Relaxed structures from a DFT study of O on C's site at the single Shockley stacking fault (3,1) on (0001) in SiC (P63mc); 4H polytype

They can include metastable forms, forms that only their symmetry keeps from distorting, and reference structures, such as a clean host or a free molecule. Many lattices were held, and may come from another functional. Learned potentials proposed many of the starting structures, and made any amorphous part.

A periodic cell with the fault and a point defect at one site (143 C, 1 O and 144 Si atoms), relaxed in r2SCAN:
288
Lattice="9.2277 -5.3276 0 0 10.6552 0 -1.538 -0.8879 30.2142" pbc="T T T"
Si 4.616 -2.663 0
Si 7.692 -2.663 0
Si 0.002 0.001 0.001
Si 3.078 0.001 0
Si 6.154 0.001 0
Si 1.54 2.664 0
Si 4.616 2.664 0
Si 7.692 2.664 0
Si 0.002 5.328 0.001
Si 3.078 5.328 0
Si 6.154 5.328 0
Si 1.54 7.992 0
C 4.613 -2.665 1.895
C 7.689 -2.665 1.895
C 0 -0.001 1.895
C 3.075 -0.001 1.895
C 6.151 -0.001 1.895
C 1.537 2.663 1.895
C 4.613 2.663 1.896
C 7.689 2.663 1.895
C -0.001 5.327 1.895
C 3.075 5.327 1.895
C 6.151 5.327 1.895
C 1.537 7.991 1.895
Si 7.689 -4.441 2.517
Si 3.075 -1.777 2.518
Si 6.151 -1.777 2.518
Si 1.537 0.887 2.518
Si 4.613 0.887 2.518
Si 7.689 0.887 2.518
Si -0.001 3.551 2.518
Si 3.075 3.551 2.518
Si 6.151 3.55 2.518
Si 1.537 6.214 2.518
Si 4.613 6.214 2.518
Si -0.001 8.878 2.518
C 7.686 -4.442 4.406
C 3.072 -1.778 4.406
C 6.148 -1.778 4.407
C 1.534 0.885 4.407
C 4.61 0.885 4.407
C 7.686 0.885 4.407
C -0.003 3.549 4.406
C 3.072 3.549 4.407
C 6.147 3.549 4.407
C 1.534 6.213 4.407
C 4.61 6.213 4.407
C -0.004 8.877 4.406
Si 6.147 -3.555 5.035
Si 1.534 -0.891 5.036
Si 4.609 -0.891 5.037
Si 7.686 -0.891 5.037
Si -0.005 1.773 5.036
Si 3.072 1.773 5.037
Si 6.147 1.772 5.037
Si 1.534 4.437 5.037
Si 4.609 4.436 5.037
Si 7.685 4.437 5.036
Si -0.004 7.1 5.035
Si 3.071 7.101 5.037
C 6.144 -3.556 6.929
C 1.531 -0.893 6.931
C 4.607 -0.892 6.932
C 7.684 -0.894 6.932
C -0.007 1.772 6.931
C 3.069 1.771 6.932
C 6.144 1.77 6.933
C 1.531 4.435 6.932
C 4.606 4.435 6.933
C 7.682 4.435 6.93
C -0.007 7.099 6.929
C 3.068 7.101 6.932
Si 1.53 0.883 7.55
Si 7.681 -4.444 7.551
Si 3.069 -1.779 7.556
Si 6.145 -1.781 7.554
Si 4.606 0.883 7.557
Si 7.683 0.882 7.553
Si -0.006 3.546 7.556
Si 3.068 3.546 7.557
Si 6.144 3.547 7.554
Si 1.531 6.211 7.554
Si 4.606 6.212 7.552
Si -0.008 8.874 7.551
C 7.678 -4.445 9.439
C 3.066 -1.778 9.448
C 6.143 -1.782 9.441
C 1.525 0.88 9.441
C 4.602 0.881 9.449
C 7.682 0.88 9.438
C -0.006 3.544 9.448
C 3.064 3.544 9.449
C 6.142 3.545 9.442
C 1.529 6.21 9.441
C 4.604 6.212 9.438
C -0.01 8.871 9.439
Si 4.606 -2.669 10.074
Si 7.679 -2.669 10.073
Si -0.017 -0.01 10.061
Si 3.061 -0.003 10.076
Si 6.146 -0.006 10.073
Si 1.528 2.651 10.076
Si 4.605 2.659 10.079
Si 7.679 2.654 10.07
Si -0.008 5.322 10.074
Si 3.068 5.325 10.073
Si 6.138 5.323 10.07
Si 1.528 7.984 10.073
C 4.604 -2.666 11.967
C 7.68 -2.669 11.966
C -0.023 -0.014 11.96
C 3.048 0.002 11.993
C 6.145 -0.005 11.962
C 1.526 2.638 11.993
C 4.605 2.658 11.972
C 7.68 2.652 11.96
C -0.006 5.319 11.967
C 3.068 5.323 11.962
C 6.137 5.325 11.96
C 1.529 7.985 11.966
Si 1.499 0.865 12.535
Si 7.667 -4.445 12.584
Si 3.068 -1.784 12.59
Si 6.141 -1.776 12.595
Si 4.611 0.88 12.593
Si 7.682 0.881 12.6
Si -0.01 3.548 12.59
Si 3.068 3.553 12.593
Si 6.15 3.551 12.591
Si 1.533 6.205 12.595
Si 4.604 6.211 12.6
Si -0.016 8.861 12.584
O 1.3 0.75 14.372
C 7.681 -4.445 14.471
C 6.156 -1.777 14.478
C 3.061 -1.749 14.473
C 4.657 0.848 14.451
C 7.701 0.884 14.483
C 0.016 3.525 14.474
C 3.063 3.608 14.451
C 6.174 3.564 14.461
C 1.54 6.219 14.478
C 4.617 6.227 14.483
C -0.008 8.874 14.47
Si 6.145 -3.545 15.107
Si 1.514 -0.955 15.107
Si 4.62 -0.889 15.099
Si 7.691 -0.891 15.109
Si -0.07 1.787 15.107
Si 6.139 1.8 15.126
Si 1.54 4.445 15.099
Si 4.629 4.415 15.126
Si 7.686 4.437 15.101
Si 0.003 7.093 15.107
Si 3.075 7.105 15.109
Si 3.551 2.05 15.298
C 6.164 -3.544 16.99
C 1.542 -0.862 16.962
C 4.621 -0.88 16.988
C 7.704 -0.887 16.99
C 0.025 1.766 16.962
C 6.186 1.769 17.01
C 1.549 4.441 16.988
C 7.697 4.443 16.99
C 4.626 4.472 17.01
C 0.013 7.109 16.99
C 3.084 7.114 16.99
C 3.072 1.773 17.054
Si 4.625 -2.659 17.621
Si 7.701 -2.658 17.607
Si 0.005 0.002 17.621
Si 3.083 0.007 17.625
Si 6.169 0.005 17.627
Si 1.548 2.666 17.624
Si 4.64 2.678 17.592
Si 7.705 2.662 17.63
Si 0.011 5.333 17.621
Si 3.089 5.338 17.627
Si 6.159 5.34 17.63
Si 1.549 7.997 17.607
C 4.627 -2.659 19.513
C 7.707 -2.66 19.504
C 0.014 0.007 19.509
C 3.088 0.002 19.514
C 6.163 0.003 19.518
C 1.546 2.672 19.514
C 4.636 2.676 19.515
C 7.706 2.673 19.52
C 0.012 5.335 19.513
C 3.085 5.334 19.518
C 6.168 5.336 19.52
C 1.55 8.004 19.504
Si 6.166 -3.546 20.141
Si 1.551 -0.88 20.144
Si 4.626 -0.884 20.145
Si 7.702 -0.882 20.141
Si 0.014 1.782 20.143
Si 3.096 1.787 20.135
Si 6.163 1.785 20.144
Si 1.548 4.447 20.145
Si 4.628 4.443 20.144
Si 7.703 4.446 20.146
Si 0.013 7.112 20.141
Si 3.088 7.11 20.141
C 6.163 -3.545 22.036
C 1.548 -0.882 22.036
C 4.624 -0.883 22.039
C 7.701 -0.884 22.035
C 0.01 1.78 22.036
C 3.087 1.781 22.033
C 6.165 1.78 22.039
C 1.548 4.445 22.039
C 4.625 4.448 22.039
C 7.701 4.446 22.039
C 0.013 7.109 22.036
C 3.086 7.11 22.035
Si 4.624 -2.658 22.66
Si 7.7 -2.659 22.661
Si 0.01 0.005 22.662
Si 3.086 0.007 22.659
Si 6.163 0.005 22.66
Si 1.549 2.668 22.659
Si 4.625 2.669 22.658
Si 7.701 2.668 22.661
Si 0.011 5.332 22.66
Si 3.086 5.333 22.66
Si 6.162 5.334 22.661
Si 1.548 7.997 22.661
C 4.622 -2.66 24.549
C 7.698 -2.66 24.549
C 0.009 0.004 24.55
C 3.084 0.004 24.548
C 6.16 0.003 24.549
C 1.546 2.667 24.548
C 4.622 2.668 24.548
C 7.699 2.668 24.549
C 0.008 5.332 24.549
C 3.084 5.332 24.549
C 6.161 5.332 24.549
C 1.546 7.996 24.549
Si 7.698 -4.436 25.179
Si 3.084 -1.772 25.179
Si 6.16 -1.772 25.179
Si 1.546 0.892 25.179
Si 4.622 0.892 25.178
Si 7.697 0.892 25.179
Si 0.008 3.556 25.178
Si 3.084 3.556 25.178
Si 6.16 3.555 25.178
Si 1.546 6.219 25.179
Si 4.622 6.219 25.179
Si 0.008 8.883 25.179
C 7.695 -4.437 27.074
C 3.081 -1.773 27.074
C 6.158 -1.774 27.074
C 1.544 0.891 27.074
C 4.62 0.89 27.073
C 7.695 0.891 27.074
C 0.006 3.554 27.074
C 3.081 3.554 27.073
C 6.158 3.554 27.074
C 1.543 6.218 27.074
C 4.619 6.218 27.074
C 0.006 8.882 27.074
Si 4.619 -2.662 27.696
Si 7.695 -2.662 27.696
Si 0.005 0.002 27.696
Si 3.081 0.002 27.696
Si 6.157 0.002 27.696
Si 1.543 2.666 27.696
Si 4.619 2.666 27.696
Si 7.695 2.666 27.696
Si 0.005 5.33 27.696
Si 3.081 5.33 27.696
Si 6.157 5.33 27.696
Si 1.543 7.994 27.696
C 4.616 -2.663 29.585
C 7.692 -2.663 29.585
C 0.003 0.001 29.585
C 3.078 0.001 29.585
C 6.154 0.001 29.585
C 1.54 2.665 29.585
C 4.616 2.665 29.585
C 7.692 2.665 29.585
C 0.003 5.328 29.585
C 3.078 5.328 29.585
C 6.154 5.329 29.585
C 1.54 7.992 29.585

A periodic cell with the fault and a point defect at one site (143 C, 1 O and 144 Si atoms), relaxed in r2SCAN:
288
Lattice="9.2277 -5.3276 0 0 10.6552 0 -1.538 -0.8879 30.2142" pbc="T T T"
Si 4.614 -2.665 0
Si 7.69 -2.665 0
Si 0 -0.001 0
Si 3.076 -0.001 0
Si 6.152 -0.001 0
Si 1.538 2.663 0
Si 4.614 2.663 0
Si 7.69 2.662 0
Si 0 5.326 0
Si 3.076 5.326 -0.001
Si 6.152 5.326 0
Si 1.538 7.99 0
C 4.614 -2.67 1.894
C 7.69 -2.669 1.893
C 0 -0.006 1.893
C 3.076 -0.006 1.893
C 6.152 -0.005 1.893
C 1.538 2.659 1.893
C 4.614 2.658 1.893
C 7.69 2.658 1.893
C 0 5.322 1.893
C 3.076 5.322 1.893
C 6.152 5.322 1.893
C 1.538 7.986 1.893
Si 7.69 -4.446 2.516
Si 3.076 -1.782 2.516
Si 6.153 -1.782 2.515
Si 1.538 0.882 2.515
Si 4.614 0.882 2.516
Si 7.69 0.881 2.515
Si 0 3.546 2.516
Si 3.076 3.546 2.516
Si 6.152 3.546 2.515
Si 1.538 6.209 2.515
Si 4.614 6.209 2.515
Si 0 8.873 2.515
C 7.69 -4.449 4.403
C 3.076 -1.787 4.403
C 6.153 -1.786 4.403
C 1.538 0.878 4.403
C 4.614 0.878 4.403
C 7.69 0.876 4.402
C 0.001 3.542 4.403
C 3.076 3.542 4.403
C 6.151 3.542 4.403
C 1.538 6.204 4.402
C 4.614 6.204 4.402
C 0 8.868 4.402
Si 6.15 -3.562 5.032
Si 1.538 -0.899 5.031
Si 4.615 -0.899 5.031
Si 7.691 -0.9 5.034
Si 0 1.766 5.032
Si 3.076 1.766 5.032
Si 6.154 1.765 5.032
Si 1.538 4.428 5.034
Si 4.613 4.428 5.034
Si 7.689 4.429 5.031
Si 0 7.091 5.031
Si 3.076 7.091 5.031
C 6.148 -3.565 6.924
C 1.538 -0.904 6.923
C 4.615 -0.902 6.924
C 7.692 -0.905 6.93
C -0.001 1.762 6.926
C 3.076 1.762 6.926
C 6.156 1.763 6.924
C 1.538 4.423 6.929
C 4.612 4.423 6.93
C 7.688 4.426 6.924
C 0 7.085 6.923
C 3.076 7.085 6.923
Si 7.685 -4.452 7.543
Si 3.077 -1.796 7.54
Si 1.538 0.873 7.544
Si 4.619 0.876 7.543
Si 1.538 6.199 7.55
Si -0.001 8.859 7.54
Si 6.152 -1.79 7.551
Si 7.691 0.87 7.551
Si 0.003 3.535 7.556
Si 3.073 3.535 7.556
Si 6.152 3.537 7.551
Si 4.613 6.198 7.551
C 7.683 -4.452 9.425
C 3.08 -1.804 9.422
C 6.153 -1.792 9.439
C 1.538 0.863 9.433
C 4.62 0.876 9.425
C 7.689 0.865 9.439
C 6.15 3.536 9.439
C 1.538 6.196 9.437
C 4.614 6.193 9.439
C -0.004 8.851 9.422
C 0.005 3.53 9.451
C 3.07 3.531 9.451
Si -0.018 -0.03 10.032
Si 3.093 -0.03 10.033
Si 4.619 -2.687 10.064
Si 7.69 -2.68 10.074
Si 6.148 -0.016 10.073
Si 1.538 2.633 10.085
Si 4.614 2.647 10.074
Si 7.685 2.641 10.064
Si 0.001 5.31 10.075
Si 3.075 5.31 10.075
Si 6.156 5.312 10.073
Si 1.538 7.972 10.059
C -0.029 -0.046 11.905
C 3.103 -0.045 11.906
C 4.624 -2.691 11.954
C 7.693 -2.675 11.969
C 6.136 -0.011 11.972
C 1.538 2.595 12.019
C 7.679 2.636 11.954
C 4.611 2.653 11.968
C 0.001 5.31 11.969
C 3.075 5.31 11.969
C 6.168 5.317 11.972
C 1.538 7.974 11.953
Si 1.537 0.757 12.446
Si 7.716 -4.446 12.6
Si 3.091 -1.811 12.567
Si 6.15 -1.786 12.592
Si 4.587 0.882 12.6
Si 7.676 0.869 12.593
Si -0.003 3.538 12.607
Si 3.079 3.538 12.607
Si 6.153 3.541 12.592
Si 1.538 6.202 12.592
Si 4.628 6.197 12.593
Si -0.015 8.844 12.567
O 1.534 0.34 14.078
C 7.807 -4.411 14.496
C 3.105 -1.827 14.459
C 6.145 -1.762 14.479
C 4.497 0.917 14.496
C 7.642 0.893 14.48
C -0.014 3.624 14.481
C 3.091 3.625 14.481
C 6.158 3.566 14.479
C 1.538 6.234 14.48
C 4.662 6.221 14.48
C -0.03 8.827 14.459
Si 1.537 -1.046 15.028
Si 6.209 -3.536 15.107
Si 4.592 -0.874 15.104
Si 7.667 -0.868 15.109
Si 6.095 1.792 15.107
Si 1.538 4.475 15.104
Si 4.637 4.46 15.109
Si 7.712 4.454 15.103
Si -0.031 7.081 15.101
Si 3.108 7.082 15.102
Si 0.142 1.915 15.204
Si 2.937 1.917 15.206
C 1.538 -0.844 16.915
C 6.161 -3.535 16.996
C 4.61 -0.872 16.991
C 7.684 -0.869 17
C 6.144 1.793 16.995
C 1.538 4.455 16.999
C 4.621 4.459 17
C 7.695 4.455 16.991
C -0.004 7.115 16.988
C 3.081 7.115 16.988
C -0.009 1.812 17.064
C 3.087 1.813 17.065
Si 4.617 -2.649 17.619
Si 7.681 -2.64 17.646
Si -0.001 0.025 17.615
Si 3.078 0.026 17.615
Si 6.147 0.019 17.626
Si 4.624 2.688 17.647
Si 7.687 2.679 17.619
Si -0.001 5.342 17.629
Si 3.078 5.342 17.629
Si 6.158 5.347 17.626
Si 1.538 8.012 17.596
Si 1.539 2.687 17.666
C 4.615 -2.647 19.514
C 7.683 -2.64 19.535
C 0.006 0.016 19.512
C 3.072 0.016 19.512
C 6.149 0.019 19.52
C 1.539 2.69 19.547
C 4.622 2.688 19.536
C 7.69 2.68 19.514
C 0 5.345 19.521
C 3.077 5.345 19.522
C 6.156 5.347 19.52
C 1.539 8.017 19.496
Si 1.539 -0.87 20.145
Si 4.612 -0.872 20.144
Si 7.693 4.456 20.144
Si 0.001 7.123 20.139
Si 3.076 7.123 20.139
Si 6.151 -3.533 20.152
Si 7.687 -0.867 20.155
Si -0.002 1.795 20.151
Si 3.079 1.795 20.151
Si 6.154 1.794 20.152
Si 1.539 4.462 20.159
Si 4.618 4.461 20.155
C 6.15 -3.538 22.044
C 1.539 -0.874 22.038
C 4.614 -0.874 22.039
C 7.691 -0.871 22.046
C -0.001 1.788 22.044
C 3.079 1.788 22.044
C 6.155 1.789 22.044
C 1.539 4.457 22.048
C 4.615 4.456 22.046
C 7.691 4.454 22.039
C 0.003 7.12 22.035
C 3.075 7.12 22.035
Si 7.69 -2.65 22.665
Si 4.613 -2.65 22.663
Si 0.001 0.012 22.665
Si 3.077 0.012 22.664
Si 6.152 0.014 22.666
Si 1.539 2.677 22.665
Si 4.616 2.677 22.666
Si 7.692 2.678 22.663
Si 0.001 5.344 22.666
Si 3.077 5.344 22.666
Si 6.153 5.341 22.666
Si 1.539 8.006 22.663
C 4.614 -2.654 24.551
C 7.69 -2.654 24.552
C 0.001 0.009 24.552
C 3.077 0.008 24.551
C 6.152 0.009 24.553
C 1.539 2.673 24.552
C 4.615 2.673 24.553
C 7.692 2.673 24.551
C 0.001 5.339 24.553
C 3.077 5.339 24.553
C 6.154 5.337 24.553
C 1.539 8.001 24.55
Si 7.691 -4.431 25.182
Si 3.076 -1.768 25.182
Si 6.152 -1.767 25.182
Si 1.539 0.896 25.181
Si 4.614 0.896 25.182
Si 7.69 0.897 25.182
Si 0.001 3.561 25.181
Si 3.077 3.561 25.181
Si 6.153 3.56 25.182
Si 1.539 6.225 25.182
Si 4.615 6.224 25.182
Si 0.001 8.888 25.182
C 7.691 -4.435 27.075
C 3.076 -1.772 27.075
C 6.152 -1.772 27.075
C 1.539 0.892 27.075
C 4.614 0.892 27.075
C 7.69 0.893 27.075
C 0.001 3.556 27.075
C 3.077 3.557 27.075
C 6.153 3.556 27.075
C 1.539 6.22 27.075
C 4.615 6.22 27.075
C 0.001 8.883 27.075
Si 4.614 -2.66 27.697
Si 7.69 -2.66 27.697
Si 0.001 0.004 27.697
Si 3.076 0.004 27.697
Si 6.152 0.004 27.697
Si 1.539 2.668 27.697
Si 4.614 2.668 27.697
Si 7.69 2.668 27.698
Si 0.001 5.331 27.697
Si 3.077 5.332 27.697
Si 6.153 5.331 27.697
Si 1.539 7.995 27.698
C 4.614 -2.664 29.584
C 7.69 -2.664 29.584
C 0.001 -0.001 29.585
C 3.076 -0.001 29.584
C 6.152 0 29.584
C 1.538 2.663 29.584
C 4.614 2.663 29.584
C 7.69 2.663 29.585
C 0 5.327 29.584
C 3.076 5.327 29.584
C 6.152 5.327 29.584
C 1.538 7.991 29.585

A periodic cell with the fault and a point defect at one site (143 C, 1 O and 144 Si atoms), relaxed in r2SCAN:
288
Lattice="9.2277 -5.3276 0 0 10.6552 0 -1.538 -0.8879 30.2142" pbc="T T T"
Si 9.225 -5.326 0
Si 4.611 -2.663 0
Si 7.687 -2.662 0
Si 3.073 0.001 -0.001
Si 6.149 0.001 -0.001
Si 9.225 0.001 0
Si 1.535 2.665 0
Si 4.611 2.665 0
Si 7.687 2.665 0
Si 3.073 5.329 0
Si 6.149 5.329 0
Si 1.536 7.993 -0.001
C 4.605 -2.659 1.893
C 7.681 -2.659 1.893
C -0.009 0.004 1.893
C 3.067 0.004 1.892
C 6.143 0.005 1.892
C 1.529 2.668 1.893
C 4.605 2.668 1.893
C 7.682 2.668 1.893
C -0.009 5.333 1.893
C 3.068 5.332 1.893
C 6.143 5.332 1.893
C 1.53 7.996 1.892
Si 7.68 -4.435 2.516
Si 3.067 -1.771 2.517
Si 6.142 -1.77 2.517
Si 1.529 0.893 2.516
Si 4.604 0.893 2.516
Si 7.68 0.893 2.517
Si -0.01 3.557 2.516
Si 3.067 3.556 2.517
Si 6.142 3.556 2.517
Si 1.529 6.221 2.517
Si 4.604 6.221 2.517
Si -0.009 8.884 2.516
C 7.674 -4.431 4.403
C 3.061 -1.767 4.404
C 6.135 -1.767 4.404
C 1.524 0.896 4.403
C 4.598 0.895 4.404
C 7.673 0.897 4.404
C -0.015 3.561 4.403
C 3.062 3.56 4.404
C 6.137 3.559 4.404
C 1.524 6.224 4.404
C 4.598 6.225 4.404
C -0.014 8.887 4.404
Si 6.135 -3.542 5.033
Si 1.523 -0.879 5.035
Si 4.597 -0.878 5.037
Si 7.673 -0.879 5.033
Si -0.016 1.785 5.033
Si 3.061 1.784 5.035
Si 6.133 1.784 5.036
Si 1.523 4.449 5.033
Si 4.599 4.45 5.033
Si 7.674 4.448 5.033
Si -0.016 7.111 5.033
Si 3.06 7.115 5.037
C 6.129 -3.538 6.925
C 1.517 -0.876 6.928
C 4.591 -0.875 6.933
C 7.666 -0.875 6.925
C -0.021 1.788 6.925
C 3.055 1.788 6.928
C 6.125 1.786 6.932
C 7.669 4.45 6.926
C 1.519 4.452 6.926
C 4.595 4.454 6.925
C -0.022 7.112 6.925
C 3.054 7.121 6.932
Si 7.666 -4.427 7.545
Si -0.024 3.566 7.545
Si 3.059 3.565 7.546
Si -0.021 8.888 7.546
Si 3.053 -1.757 7.564
Si 6.129 -1.763 7.552
Si 1.516 0.901 7.551
Si 4.586 0.898 7.564
Si 7.665 0.901 7.551
Si 6.13 3.563 7.551
Si 1.517 6.229 7.551
Si 4.59 6.231 7.551
C 7.657 -4.424 9.427
C 6.125 -1.76 9.44
C 1.504 0.908 9.437
C 7.658 0.905 9.438
C -0.03 3.573 9.427
C 3.058 3.567 9.429
C 6.127 3.564 9.439
C 1.515 6.231 9.439
C 4.584 6.234 9.438
C -0.022 8.887 9.429
C 3.048 -1.748 9.46
C 4.576 0.898 9.46
Si -0.037 0.009 10.047
Si 1.512 2.691 10.047
Si 4.587 -2.645 10.077
Si 7.664 -2.649 10.062
Si 3.023 0.031 10.117
Si 6.122 0.014 10.077
Si 4.589 2.676 10.074
Si 7.668 2.681 10.07
Si -0.028 5.349 10.061
Si 3.05 5.338 10.07
Si 6.119 5.341 10.061
Si 1.515 8.006 10.074
C -0.076 -0.004 11.918
C 1.504 2.731 11.918
C 6.103 5.338 11.948
C -0.033 5.365 11.948
C 7.668 -2.651 11.956
C 4.584 -2.642 11.972
C 6.118 0.014 11.972
C 4.592 2.674 11.97
C 7.672 2.685 11.97
C 3.048 5.332 11.969
C 1.518 8.005 11.97
C 2.972 0.06 12.054
Si 7.636 -4.441 12.562
Si 3.044 -1.751 12.609
Si 6.133 -1.766 12.587
Si 4.576 0.903 12.609
Si 7.666 0.912 12.586
Si 1.324 1.011 12.617
Si 3.05 3.547 12.584
Si -0.026 3.599 12.562
Si 6.132 3.565 12.586
Si 1.517 6.226 12.586
Si 4.581 6.224 12.586
Si -0.01 8.904 12.584
C 7.633 -4.456 14.444
C -0.014 3.608 14.444
C 3.122 -1.834 14.494
C 6.166 -1.785 14.476
C 4.687 0.877 14.494
C 7.717 0.913 14.476
C 3.054 3.471 14.488
C 6.167 3.547 14.476
C 1.549 6.204 14.476
C 4.605 6.179 14.476
C 0.058 8.937 14.488
O 2.028 0.604 14.9
Si -0.027 1.791 14.87
Si 6.142 -3.568 15.098
Si 4.648 -0.908 15.112
Si 7.698 -0.872 15.098
Si 6.199 1.781 15.11
Si 1.534 4.423 15.1
Si 4.62 4.406 15.106
Si 7.702 4.451 15.1
Si 0.032 7.114 15.106
Si 3.094 7.059 15.11
Si 1.651 -1 15.211
Si 3.229 1.733 15.211
C 0.06 1.741 16.87
C 6.174 -3.567 16.981
C 4.64 -0.904 16.999
C 7.714 -0.9 16.981
C 6.187 1.767 17.001
C 1.559 4.424 16.986
C 4.637 4.421 16.995
C 7.714 4.429 16.985
C 0.028 7.092 16.995
C 3.101 7.077 17.001
C 1.574 -0.941 17.053
C 3.14 1.77 17.053
Si 4.641 -2.683 17.626
Si 7.739 -2.692 17.567
Si 0.032 -0.011 17.595
Si 6.181 -0.015 17.626
Si 1.562 2.641 17.595
Si 7.722 2.655 17.626
Si 0.022 5.312 17.617
Si 3.099 5.304 17.626
Si 6.176 5.316 17.617
Si 3.112 -0.022 17.654
Si 4.663 2.66 17.658
Si 1.566 7.95 17.658
C 4.638 -2.679 19.517
C 7.724 -2.684 19.482
C 0.026 -0.009 19.499
C 3.105 -0.017 19.534
C 6.177 -0.014 19.517
C 1.558 2.645 19.499
C 4.648 2.654 19.538
C 7.718 2.652 19.518
C 0.023 5.314 19.511
C 3.1 5.308 19.518
C 6.175 5.314 19.511
C 1.564 7.967 19.538
Si 6.182 -3.565 20.132
Si 1.559 -0.902 20.146
Si 7.716 -0.908 20.132
Si 0.025 1.761 20.135
Si 3.099 1.765 20.146
Si 1.559 4.421 20.139
Si 7.716 4.431 20.139
Si 4.641 -0.904 20.152
Si 6.182 1.762 20.154
Si 4.64 4.429 20.153
Si 0.022 7.086 20.153
Si 3.103 7.084 20.154
C 6.174 -3.561 22.03
C 1.554 -0.899 22.038
C 4.634 -0.9 22.042
C 7.709 -0.903 22.03
C 0.019 1.765 22.032
C 3.093 1.767 22.038
C 6.173 1.763 22.043
C 1.557 4.427 22.034
C 4.634 4.431 22.042
C 7.71 4.43 22.034
C 0.017 7.09 22.043
C 3.097 7.091 22.043
Si 4.635 -2.675 22.663
Si 7.709 -2.675 22.659
Si 0.017 -0.009 22.661
Si 3.093 -0.01 22.661
Si 6.172 -0.013 22.662
Si 1.554 2.653 22.661
Si 4.632 2.654 22.663
Si 7.708 2.654 22.664
Si 0.017 5.314 22.66
Si 3.093 5.316 22.664
Si 6.172 5.319 22.66
Si 1.556 7.98 22.663
C 4.628 -2.672 24.549
C 7.702 -2.671 24.547
C 0.012 -0.006 24.548
C 3.088 -0.007 24.548
C 6.166 -0.008 24.549
C 1.55 2.657 24.548
C 4.626 2.657 24.549
C 7.703 2.658 24.55
C 0.012 5.319 24.548
C 6.165 5.322 24.547
C 1.55 7.985 24.549
C 3.087 5.32 24.55
Si 7.701 -4.446 25.179
Si 3.088 -1.783 25.179
Si 6.164 -1.783 25.18
Si 1.549 0.882 25.179
Si 4.626 0.881 25.179
Si 7.701 0.882 25.179
Si 0.011 3.545 25.179
Si 3.087 3.544 25.18
Si 6.163 3.546 25.179
Si 1.549 6.209 25.18
Si 4.625 6.209 25.18
Si 0.012 8.874 25.18
C 7.695 -4.442 27.073
C 3.082 -1.779 27.072
C 6.158 -1.779 27.073
C 1.544 0.885 27.072
C 4.62 0.885 27.072
C 7.695 0.885 27.073
C 0.005 3.549 27.073
C 3.081 3.548 27.073
C 6.157 3.549 27.072
C 1.543 6.212 27.073
C 4.619 6.212 27.073
C 0.006 8.877 27.073
Si 4.618 -2.667 27.696
Si 7.694 -2.666 27.697
Si 0.004 -0.002 27.696
Si 3.081 -0.003 27.696
Si 6.157 -0.002 27.696
Si 1.542 2.661 27.696
Si 4.618 2.661 27.696
Si 7.694 2.662 27.696
Si 0.004 5.325 27.696
Si 3.08 5.325 27.696
Si 6.156 5.325 27.696
Si 1.543 7.989 27.696
C 4.612 -2.663 29.583
C 7.688 -2.663 29.584
C -0.002 0.001 29.583
C 3.075 0.001 29.583
C 6.15 0.001 29.583
C 1.537 2.664 29.583
C 4.612 2.664 29.583
C 7.688 2.665 29.583
C -0.002 5.328 29.583
C 3.074 5.328 29.583
C 6.15 5.329 29.583
C 1.537 7.992 29.583
